First-principles data

Task: estimate the HISS result for monoclinic Li2PbGeS3Se (Cm) ((010) in-plane biaxial strain of +1%).
Answer: theoretical smallest direct gap 3.317 eV